DFT results

When MgPtSi (Pnma) (compare: mixture) is calculated with DFT-PBEsol, the volume in PBEsol is 15.89 Å³ per atom and the formation energy in PBEsol is -0.756 eV per atom. We ran DFT-PBEsol on Zr4TaAl3 (I4/mcm) (compare: elements) and found that its volume in PBEsol is 19.30 Å³ per atom, its formation energy in PBEsol is -0.361 eV per atom and its largest moment on an atom in PBEsol is 0.00 μB. We ran DFT-PBEsol on stannite HgCu2GeTe4 (compare: mixture) and found that its volume in PBEsol is 27.97 Å³ per atom and its formation energy in PBEsol is -0.081 eV per atom.